At the r2SCAN level, a neutral vacancy on the Ti sublattice in SnNb<sub>2</sub>Ti in P4<sub>2</sub>/mmc (calculated in a cell of 32 atoms) (remark: doubtful: the average over energy may be far from the value at the Fermi level itself, and can even change the other way) shows a density of states within about 0.4 eV of the Fermi level of 1.095 states/eV per atom.
At the vdW-DF3-opt2 level, the (110) surface of Zr4PdAu in P4/mmm (4.7 Å film) shows a work function of 4.1 eV.
According to PBE0, Cs2SeS2 in Cmc21 has a calculated widest gap near the Fermi level of 2.912 eV and a calculated gap between filled and empty levels of 2.912 eV.
According to HSE03, AuCo<sub>2</sub>Hf<sub>2</sub> (100) in P4/mbm (t<sub>film</sub> = 10.4 Å) (remark: doubtful: it includes the strain energy of another functional's geometry) has a surface energy of 2.1 J/m².